Within TASK, an O vacancy near the interface of HfSiO4 on Si(001) (1.2 Å into the amorphous HfSiO4 from interface 2, the lower (001) face of Si against HfSiO4, at a site bonded to 1 Hf + 1 Si) (remark: one site in one model; one charge is only metastable; the same calculation in HSE06 missed its lab check) is found to have a defect level (+1/0) above EV of silicon of -0.74 eV.